Computed values

We ran r²SCAN on a Zn atom (bonded to 4 O; 3.73 Å from the defect) at an O vacancy (charge 0; the missing O was bonded to 1 In and 3 Zn; nearest metals In at 1.7 Å, Zn at 1.8 Å, Zn at 1.9 Å, Zn at 2.3 Å and Zn at 3.4 Å) in amorphous In-Zn oxide (In:Zn = 1:3) (remark: such values missed their lab check; a learned potential made the glass) and found that its ⁶⁷Zn quadrupole coupling constant (C_Q) is 29.1 MHz and its quadrupolar asymmetry is 0.11.

When a Zn atom (bonded to 4 O at 1.96 to 2.06 Å) in InGaZnO$_4$ in the amorphous state (defect-free quenched configuration #6) is calculated with r2SCAN with semicore states (remark: such values missed their lab check; a learned potential made the glass), the ⁶⁷Zn quadrupole coupling constant (C_Q) is -15.6 MHz.

We ran HSE06 on r2SCAN geometries on a Zn atom (bonded to 4 O at 1.93 to 1.99 Å) in amorphous In-Ga-Zn oxide (In:Ga:Zn = 5:1:6) (defect-free, quenched sample 3) (remark: such values missed their lab check; a learned potential made the glass) and found that its ⁶⁷Zn quadrupole coupling constant (C_Q) is 22.1 MHz.